crystal & symmetry & method & hole effective mass (harmonic mean over directions) [m0] & excess enthalpy over a mechanical mixture of Cm Hg3Zn3Se4Te2 and Cm Hg3Zn3S4Te2 [meV per atom] \\
\hline
monoclinic Hg3Zn3Se2S2Te2 & Cm, no. 8 & r2SCAN meta-GGA & 0.133 & -6.794 \\